Computed values

| formula | space group | case | functional | interatomic distance of the most elongated Ta-Al neighbor pair at 0% applied shear strain [Å] | interatomic distance of the most elongated Ta-Al neighbor pair at 1.4% applied shear strain [Å] | interatomic distance of the most elongated Ta-Al neighbor pair at 3.5% applied shear strain [Å] | interatomic distance of the most elongated Ta-Al neighbor pair at 7% applied shear strain [Å] | interatomic distance of the most elongated Ta-Al neighbor pair at 10.5% applied shear strain [Å] | interatomic distance of the most elongated Ta-Al neighbor pair at 14% applied shear strain [Å] |
|---|---|---|---|---|---|---|---|---|---|
| TaAl3 | I4/mmm | D0₂₂, shear on (001) in the [010] direction under P = 8 GPa, remaining stresses relaxed, stress and strain relative to the hydrostatic reference | r2SCAN meta-GGA | 2.812 | 2.834 | 2.868 | 2.930 | 2.999 | 3.075 |